First-principles data

## La<sub>2</sub>YS<sub>3</sub> [P-3m1]
DFT (r2SCAN) results
volume-normalised absorption cross-section of a small spherical particle in water over 400–700 nm: 54 μm²/μm³
volume-normalised absorption cross-section of a small spherical particle in water over 700–1350 nm: 6.9 μm²/μm³

## Sr<sub>2</sub>Ag<sub>2</sub>Ge [C2/c]
DFT (r2SCAN) results
volume-normalised absorption cross-section of a small spherical particle in water over 400–700 nm: 23 μm²/μm³
volume-normalised absorption cross-section of a small spherical particle in water over 700–1350 nm: 5.1 μm²/μm³

## Mo<sub>2</sub>NiP<sub>3</sub> [C2/m]
DFT (r2SCAN) results
volume-normalised absorption cross-section of a small spherical particle in water over 400–700 nm: 12 μm²/μm³
volume-normalised absorption cross-section of a small spherical particle in water over 700–1350 nm: 4.5 μm²/μm³

## Mo<sub>2</sub>Ga<sub>2</sub>C [P6<sub>3</sub>/mmc]
DFT (r2SCAN) results
volume-normalised absorption cross-section of a small spherical particle in water over 400–700 nm: 9.4 μm²/μm³
volume-normalised absorption cross-section of a small spherical particle in water over 700–1350 nm: 2.8 μm²/μm³

## Ca<sub>4</sub>Pd<sub>2</sub>AgAu [R-3m]
DFT (r2SCAN) results
volume-normalised absorption cross-section of a small spherical particle in water over 400–700 nm: 37 μm²/μm³
volume-normalised absorption cross-section of a small spherical particle in water over 700–1350 nm: 5.2 μm²/μm³

## CaMg<sub>2</sub>Ru [Cmcm]
DFT (r2SCAN) results
volume-normalised absorption cross-section of a small spherical particle in water over 400–700 nm: 17 μm²/μm³
volume-normalised absorption cross-section of a small spherical particle in water over 700–1350 nm: 5.9 μm²/μm³

## Ti<sub>2</sub>MoAl<sub>2</sub> [C2/m]
DFT (r2SCAN) results
volume-normalised absorption cross-section of a small spherical particle in water over 400–700 nm: 11 μm²/μm³
volume-normalised absorption cross-section of a small spherical particle in water over 700–1350 nm: 4.0 μm²/μm³

## MgHfZr<sub>2</sub>C [P4/mmm]
DFT (r2SCAN) results
volume-normalised absorption cross-section of a small spherical particle in water over 400–700 nm: 14 μm²/μm³
volume-normalised absorption cross-section of a small spherical particle in water over 700–1350 nm: 5.0 μm²/μm³

## Ba<sub>2</sub>FeInO<sub>6</sub> [Fm-3m]
r2SCAN+U results
volume-normalised absorption cross-section of a small spherical particle in water over 400–700 nm: 13 μm²/μm³
volume-normalised absorption cross-section of a small spherical particle in water over 700–1350 nm: 14 μm²/μm³

## MgRuRhSb [F-43m]
DFT (r2SCAN) results
volume-normalised absorption cross-section of a small spherical particle in water over 400–700 nm: 15 μm²/μm³
volume-normalised absorption cross-section of a small spherical particle in water over 700–1350 nm: 5.3 μm²/μm³

## Sc<sub>3</sub>Ir<sub>5</sub>B<sub>2</sub> [P4/mbm]
DFT (r2SCAN) results
volume-normalised absorption cross-section of a small spherical particle in water over 400–700 nm: 12 μm²/μm³
volume-normalised absorption cross-section of a small spherical particle in water over 700–1350 nm: 2.5 μm²/μm³

## MgRhPdSn [F-43m]
DFT (r2SCAN) results
volume-normalised absorption cross-section of a small spherical particle in water over 400–700 nm: 25 μm²/μm³
volume-normalised absorption cross-section of a small spherical particle in water over 700–1350 nm: 9.2 μm²/μm³